Computed values

We ran BEEF-vdW on Mo3S4 (R-3) (-2.25% uniaxial strain along [1-100], other dimensions held) and found that its calculated band gap is 0.0 eV. As measured, unstrained Mo3S4 (Mo6PbS8 type, R-3) has a band gap of 0 eV (a metal, no gap).
We ran HSE12s on XA-type CoFe2Si (+2% equibiaxial strain in (001)) and found that its calculated band gap is 0.0 eV.
We ran BEEF-vdW on Sc3Cd2In (P4/mmm) (+1.2% biaxial strain in the (100) plane) and found that its calculated band gap is 0.0 eV.
We ran optB88-vdW on orthorhombic SnGaZn2 (Pmma) and found that its calculated band gap is 0.0 eV.
We ran vdW-DF-cx on In3Al4P4As3 (R3m) (at 3 GPa) and found that its calculated band gap is 0.6 eV.
When CuInSi2O6 (R3) (+1% biaxial strain in the (0001) plane) is calculated with PBEsol, the calculated band gap is 0.2 eV.
When monoclinic Al5NAs3Sb (Cm) is calculated with PBEsol, the calculated band gap is 0.0 eV.
We ran PBEsol on rhombohedral In2YRbI6 (R3) and found that its calculated band gap is 2.1 eV.
When triclinic C10H6Se2 (P-1) (+1% equibiaxial strain in (001)) is calculated with HSE06+D3, the calculated band gap is 3.1 eV.
We ran PBEsol+DMFT on monoclinic Pt4MoSe10 (C2/m) and found that its calculated band gap is 0.0 eV.
We ran vdW-DF2 on orthorhombic Np2KTe6 (Immm) (+3% equibiaxial strain in (001)) and found that its calculated band gap is 0.0 eV.
When Ru3Ge4 (R-3m) is calculated with r2SCAN, the calculated band gap is 0.0 eV.
We ran GW (G₀W₀@HSE06) on rhombohedral GaB4N3P2 (R3m) and found that its calculated band gap is 1.6 eV.
We ran PBEsol on cubic CrRb3Te4 (I-43m) (-1.5% equibiaxial strain in (001)) and found that its calculated band gap is 0.0 eV.
When GeSn4S2Te3 (I4/mmm) is calculated with HSE06, the calculated band gap is 0.0 eV.
We ran HSE06 on Li2MnTeO6 (R3) (spins 120° spiral) and found that its calculated band gap is 2.9 eV.
We ran r2SCAN on YScSe (P4/nmm) (-1.6% biaxial strain in the (001) plane) and found that its calculated band gap is 0.0 eV.
When SbS2 (C2/m) (started as C2/m) is calculated with B1WC, the calculated band gap is 1.8 eV.
We ran HSE06 on tetragonal AlB4N5 (I-4m2) (-0.5% equibiaxial strain in (100)) and found that its calculated band gap is 4.6 eV.
We ran HISS on In4Sn3PbTe4 (Pm) and found that its calculated band gap is 0.3 eV.
We ran r2SCAN on WNi3 (Pm-3n) and found that its calculated band gap is 0.0 eV.
We ran HSE06 on YAgTe2 (P-3m1) and found that its calculated band gap is 1.1 eV.
We ran RS-DDH on hexagonal lanthanum yttrium oxide (P-6m2) (-1.6% equibiaxial strain in (0001)) and found that its calculated band gap is 4.0 eV.
When tetragonal AlZnCo2Rh2Ti2 (P-4m2) (P-4m2 ordered phase, 33% dissimilar pairs) is calculated with PBEsol, the calculated band gap is 0.0 eV.